Simulation summary

HSE06+rVV10 on r²SCAN+rVV10 geometries run on single Y atom on free-standing ML h-BN with an B-rich 5-7 tilt grain boundary (B-B bonds, misorientation 21.8°), where it lands from above, in a periodic sheet of 96 atoms (remark: the cell has a second, opposite boundary) finished: absolute HOMO level on the vacuum scale, atom side = -3.49 eV, energy of the lowest unoccupied state referenced to the atom-side vacuum level = -2.07 eV